Simulation summary

| Formula | System | Functional | Remark | Result |
|---|---|---|---|---|
| cleavage of the Si–Si bond in the Si cluster model SiH(OH)2-SiH3 by aqueous NH2O⁻ | extra explicit waters: 3, etchant: 1 M, mechanism: associative | PBE0-D3(BJ)/SMD//B3LYP-D4 | this method missed its lab check | free energy of the pre-reaction complex with respect to the isolated reactants at 25 °C -30.3 kJ/mol; relative Gibbs energy of TS1 (Si-O formation, 25 °C, separated reactants taken as zero) 7.0 kJ/mol; ΔG(INT1, adduct) at 25 °C relative to separated reactants -2.8 kJ/mol; ΔG‡ of TS2 (Si–Si scission, 25 °C) measured from the separated reactants 11.3 kJ/mol; relative free energy of the bond-cleaved second intermediate bearing a new group on its center (25 °C, sum of isolated reactants set to zero) -12.0 kJ/mol; Gibbs free energy of TS3 (H transfer) relative to the separated reactants at 25 °C -12.2 kJ/mol |
| the aqueous cleavage of the Si-H bond of SiH-H on an edge of a ten-atom cage cut from silicon and capped with H, as on a (100) face (a cluster model of silicon) by acid hydrolysis with H3O⁺ | 3 further explicit waters, etchant at 1 mol/L, direct path with no adduct | ωB97M-V/SMD//B3LYP-D4 | this method missed its lab check; probably too high, as the hydronium must stay beside the bond | free energy of the pre-reaction complex with respect to the isolated reactants at 25 °C 34.4 kJ/mol; free energy change at 25 °C from the separate reactants to the transition state for Si-O bond making, Si-H bond breaking and 2 H transfers 135.0 kJ/mol; Gibbs free energy of the product complex relative to the separated reactants at 25 °C -8.0 kJ/mol |
| aqueous oxidation of the Si-B bond of Si(OH)3-BH3⁻ (a cluster model of boron-doped silicon) by HO2⁻ | single-step oxidation in 1 M etchant, 3 extra water molecules treated explicitly | ωB97M-V/SMD//B3LYP-D4 | this method missed its lab check; continuum solvation is poor at so high a charge | free energy of the pre-reaction complex with respect to the isolated reactants at 25 °C 16.3 kJ/mol; transition-state Gibbs free energy relative to separated reactants, Si-O and B-O formation, Si-B and O-O cleavage and H transfer at 25 °C 84.6 kJ/mol; Gibbs free energy of the product complex relative to the separated reactants at 25 °C -484.3 kJ/mol |
| Si-C bond rupture in the Si(OH)3-CH2F model cluster by F⁻(aq), representing a pristine or plasma-processed low-k film | extra explicit waters: 3, etchant: 1 M, mechanism: associative | ωB97M-V/SMD//B3LYP-D4 | this method missed its lab check | free energy of the pre-reaction complex with respect to the isolated reactants at 25 °C 10.2 kJ/mol; relative Gibbs energy of TS1 (Si-F formation, 25 °C, separated reactants taken as zero) 28.9 kJ/mol; Gibbs energy of the addition intermediate at 25 °C measured from the isolated reactants 21.1 kJ/mol; ΔG of TS2 vs. separated reactants (Si–C cleavage + H transfer, 25 °C) 126.8 kJ/mol; Gibbs free energy of the product complex relative to the separated reactants at 25 °C -78.4 kJ/mol |
| aqueous cleavage of the B-O bond of BF2-OSi(OH)3 (a cluster model of borosilicate glass) by HF with H3PO4 | 3 additional explicit water molecules, 1 M preassociated etchant, associative pathway | ωB97M-V/C-PCM//B3LYP-D4 | this method missed its lab check | free energy of the pre-reaction complex with respect to the isolated reactants at 25 °C 27.7 kJ/mol; ΔG(INT1, adduct) at 25 °C relative to separated reactants -35.1 kJ/mol; free energy of intermediate 2 (an adduct) with respect to the isolated reactants at 25 °C -14.4 kJ/mol; Gibbs free energy of the product complex relative to the separated reactants at 25 °C -26.3 kJ/mol |
| the aqueous cleavage of the Si-N bond of Si(NHSiH3)(OH)2-NHSiH3 (a cluster model of silicon nitride) by water (helped by NH3) | 3 further explicit waters, etchant at 1 mol/L, associative path | LC-ωPBE-D3(BJ)/SMD//B3LYP-D4 | this method missed its lab check | free energy of the pre-reaction complex with respect to the isolated reactants at 25 °C 16.8 kJ/mol; Gibbs energy of activation for TS1 measured from the separated reactants (Si-O formation and H transfer, 25 °C) 50.7 kJ/mol; ΔG(INT1, adduct) at 25 °C relative to separated reactants 52.2 kJ/mol; G_rel of the 2nd TS (H transfer, 25 °C, reference: reactants at infinite separation) 64.9 kJ/mol; free energy of intermediate 2 (an adduct) with respect to the isolated reactants at 25 °C 35.3 kJ/mol; Gibbs free energy of the product complex relative to the separated reactants at 25 °C -12.9 kJ/mol |
| the aqueous cleavage of the Si-Ge bond of Si(GeH3)(OH)2-GeH3 (a cluster model of SiGe) by F⁻ | no further explicit waters, etchant at 1 mol/L, associative path | DLPNO-CCSD(T)/CBS//B3LYP-D4 plus ωB97M-V/SMD solvation | this method missed its lab check; with so few waters the separated reactants lie too high, so the etchant seems too reactive | free energy of the pre-reaction complex with respect to the isolated reactants at 25 °C -40.6 kJ/mol; relative Gibbs energy of TS1 (Si-F formation, 25 °C, separated reactants taken as zero) -18.7 kJ/mol; ΔG(INT1, adduct) at 25 °C relative to separated reactants -61.0 kJ/mol; relative free energy of the bond-cleaved second intermediate bearing a new group on its center (25 °C, sum of isolated reactants set to zero) -78.7 kJ/mol; Gibbs free energy of TS3 (H transfer) relative to the separated reactants at 25 °C -61.3 kJ/mol; Gibbs free energy of the product complex relative to the separated reactants at 25 °C -132.3 kJ/mol |
| aqueous SiH2(GeH3)-GeH3 + HF reaction (Si–Ge cleavage, SiGe cluster model) | no further explicit solvent waters, etchant at 1 M, direct pathway, no adduct | ωB97M-V/C-PCM//B3LYP-D4 | this method missed its lab check | free energy of the pre-reaction complex with respect to the isolated reactants at 25 °C 27.6 kJ/mol; Gibbs free energy of the transition state (Si–F formation, Si–Ge cleavage and H transfer) relative to the separated reactants at 25 °C 199.8 kJ/mol; Gibbs free energy of the product complex relative to the separated reactants at 25 °C -69.5 kJ/mol |
| the aqueous cleavage of the Hf-N bond of Hf(OH)3-NHHf(OH)3 (a cluster model of the oxidised surface of a nitride of Hf) by HF with H3O⁺ | 3 further explicit waters, etchant at 1 mol/L, its parts already together, a path on which the metal first binds the new group | PBE0-D3(BJ)/SMD//B3LYP-D4 | this method missed its lab check; includes the metal's uptake of water; the metal may hold too few waters; forms with a further bridge, which can be much lower, were left out | free energy of the pre-reaction complex with respect to the isolated reactants at 25 °C -196.5 kJ/mol; relative Gibbs energy of TS1 (Hf-F formation, 25 °C, separated reactants taken as zero) -159.2 kJ/mol; G(TS2) − G(separated reactants) for Hf–N bond breaking with H transfer at 25 °C -169.0 kJ/mol |
| aqueous oxidation of the Si-Si bond of Si(NH2)3-SiH3 (a cluster model of silicon-rich nitride) by HO2⁻ | 3 additional explicit water molecules, 1 M etchant, stepwise oxidation | PBE0-D3(BJ)/SMD//B3LYP-D4 | this method missed its lab check | free energy of the pre-reaction complex with respect to the isolated reactants at 25 °C 12.3 kJ/mol; relative Gibbs energy of TS1 (Si-O formation, 25 °C, separated reactants taken as zero) 41.3 kJ/mol; Gibbs energy of the addition intermediate at 25 °C measured from the isolated reactants 23.7 kJ/mol; Gibbs free energy of TS2 (Si–O bond formation, Si–Si and O–O bond cleavage) relative to the separated reactants at 25 °C 22.0 kJ/mol; Gibbs free energy of the product complex relative to the separated reactants at 25 °C -523.8 kJ/mol |
| aqueous cleavage of the Si-Si bond of SiF3-SiH2PH2 (a cluster model of phosphorus-doped silicon) by water | in neat water with 3 additional explicit waters, associative route | DLPNO-CCSD(T)/CBS//B3LYP-D4 plus ωB97M-V/SMD solvation | this method missed its lab check | free energy of the pre-reaction complex with respect to the isolated reactants at 25 °C 24.7 kJ/mol; Gibbs energy of activation for TS1 measured from the separated reactants (Si-O formation and H transfer, 25 °C) 53.5 kJ/mol; Gibbs energy of the addition intermediate at 25 °C measured from the isolated reactants 25.5 kJ/mol; Gibbs energy ΔG of the second TS (silicon–silicon bond cleavage and hydrogen transfer) relative to the separate reactants at 25 °C 100.6 kJ/mol; Gibbs free energy of the product complex relative to the separated reactants at 25 °C -87.8 kJ/mol |
| hydrolytic cleavage of the indium–phosphorus bond of the InP model compound In(OH)2(H2O)-PH2 by H3O⁺ in aqueous acid | 4 additional explicit water molecules, 1 M etchant, hydrolysis | ωB97M-V/SMD//B3LYP-D4 | this method missed its lab check; includes the metal's uptake of water; the metal may hold too few waters | free energy of the pre-reaction complex with respect to the isolated reactants at 25 °C -47.9 kJ/mol; Gibbs free energy change from the isolated reactants to the first transition state, which involves hydrogen transfer, at 25 °C 48.0 kJ/mol; G_INT − ΣG(isolated reactants) at 25 °C for the intact-bond intermediate with nothing new on the metal apart from water -19.6 kJ/mol; ΔG‡(TS2) with respect to the separated reactants for In–P bond scission at 25 °C -11.9 kJ/mol; Gibbs free energy of the product complex relative to the separated reactants at 25 °C -25.1 kJ/mol |